DFT results

Q: What does PBEsol with Hubbard-I f levels give for rhombohedral potassium ytterbium oxide KYbO2 (R-3m, rhombohedral)?
A: The theoretical gap in the Hubbard-I limit, where it is zero or a 4f level sets it is 4.0 eV.

Task: estimate the PBEsol with Hubbard-I f levels result for triclinic NbAlEuKO6 (P1, triclinic).
Answer: theoretical gap in the Hubbard-I limit, where it is zero or a 4f level sets it 2.2 eV

Task: estimate the PBEsol with Hubbard-I f levels result for SmCd2Ga2 (Imma).
Answer: theoretical gap in the Hubbard-I limit, where it is zero or a 4f level sets it 0.0 eV

Q: What does PBEsol with Hubbard-I f levels give for monoclinic EuO2H2I (P2_1/m, monoclinic)?
A: The theoretical gap in the Hubbard-I limit, where it is zero or a 4f level sets it is 2.1 eV.

Task: estimate the PBEsol with Hubbard-I f levels result for tetragonal europium orthotantalate (I4_1/a, tetragonal).
Answer: theoretical gap in the Hubbard-I limit, where it is zero or a 4f level sets it 3.5 eV

Task: estimate the PBEsol with Hubbard-I f levels result for tetragonal protactinium cobalt silicide PaCo2Si2 (I4/mmm, tetragonal).
Answer: theoretical gap in the Hubbard-I limit, where it is zero or a 4f level sets it 0.0 eV

Task: estimate the PBEsol with Hubbard-I f levels result for cubic Sm-Mg-Cu compound Sm4MgCu (F-43m, cubic).
Answer: theoretical gap in the Hubbard-I limit, where it is zero or a 4f level sets it 0.0 eV

Q: What does PBEsol with Hubbard-I f levels give for orthorhombic Yb3O4Br (Cmcm, orthorhombic)?
A: The theoretical gap in the Hubbard-I limit, where it is zero or a 4f level sets it is 4.2 eV.

Q: What does PBEsol with Hubbard-I f levels give for hexagonal praseodymium sesquioxide (remark: probably, if the other bands' is wider than in PBEsol)?
A: The theoretical gap in the Hubbard-I limit, where it is zero or a 4f level sets it is 4.7 eV.